## FeIr3 (Imm2)
r2SCAN results
formation enthalpy: -0.11 eV/atom

## FeCo7 (Fmmm)
r2SCAN results
spectral width of the hyperbolic regime: 0.00 eV
average interband ε₂ between 800 and 2500 nm: 30

## Bi2Hf6Nb (P-62m, #189)
r2SCAN results
average Bader charge of Hf: 0.84 e
average Bader charge of Nb: -1.74 e
average Bader charge of Bi: -1.66 e

## Au3RbSe2 (P-3m1, #164)
r²SCAN+rVV10 results
effective mass of electrons: 0.38 m_0

## VPd5Al (P4/mmm)
r2SCAN results
net spin moment: 0.00 μB per atom

## Ba2BiCl (R-3m, #166)
r²SCAN+rVV10 results
formation enthalpy: -1.84 eV/atom

## Al2CoTi8 (Immm, #71)
r2SCAN results
electric field gradient V_zz at Co: 7.62 ×10²¹ V/m²
EFG asymmetry (Co): 0.26
magnitude of the Co quadrupole coupling constant: 77.4 MHz
position of the highest-frequency peak in the cobalt NQR spectrum: 16.5 MHz
electric field gradient V_zz at Al: 0.87 ×10²¹ V/m²
EFG asymmetry (Al): 0.81

## Ga5Mg (Cmmm, #65)
r2SCAN results
spectral width of the hyperbolic regime: 0.00 eV
average interband ε₂ between 800 and 2500 nm: 111

## La2NiPt (P21/m, #11)
r2SCAN results
average Bader charge of La: 1.34 e
average Bader charge of Ni: -1.01 e
average Bader charge of Pt: -1.67 e

## Ca8Rh3Pd2 (Cmmm)
r2SCAN results
Rh 4d orbital occupancy per atom: 9.1
barycentre of the filled part of the Rh 4d band referenced to the Fermi energy: -1.53 eV
Pd 4d orbital occupancy per atom: 9.8
barycentre of the filled part of the Pd 4d band referenced to the Fermi energy: -2.76 eV

## Bi6CoZr10 (P-31m, #162)
r2SCAN results
Zr 4d orbital occupancy per atom: 3.2
barycentre of the filled part of the Zr 4d band referenced to the Fermi energy: -1.94 eV
Co 3d orbital occupancy per atom: 7.8
barycentre of the filled part of the Co 3d band referenced to the Fermi energy: -2.11 eV
Bi 6s orbital occupancy per atom: 1.6
barycentre of the filled part of the Bi 6s band referenced to the Fermi energy: -11.93 eV

## O6PuRb3Tl2 (C2/m, #12)
r²SCAN shifted to the HSE06 gap results
energy at which direct absorption first reaches 1 per micrometre: 3.05 eV
theoretical absorption onset relative to the band gap: 0.24 eV
energy at which direct absorption first reaches 10 per micrometre: 3.33 eV
absorption coefficient at 589 nm from direct transitions: 0.00 per μm
limiting efficiency of a 0.5-micrometre-thick solar cell based on the direct absorption spectrum: 3.9 %

## InO6RuSr2 (C2/m, #12)
r²SCAN shifted to the HSE06 gap results
zero-frequency electronic refractive index: 2.26
electronic dielectric constant: 5.11
refractive index at 589 nm: 2.41
long-wavelength Δn: 0.019
refractive-index anisotropy at 589 nm: 0.039
energy at which direct absorption first reaches 1 per micrometre: 2.74 eV

## O6PbPdU (P-31c, #163)
r2SCAN results
electron mass m* in the basal (ab) plane: 2.2 m_0
electron mass parallel to the c-axis: 5.5 m_0

## Ge2IrSr (Cmcm, #63)
r2SCAN results
colour parameter L*: 70
a* (CIELAB colour): 1
CIE 1976 b* coordinate: 6
chroma C*: 7

## CoCrO4H2 (P-3m1)
r²SCAN+U results
effective mass of electrons: 3.30 m_0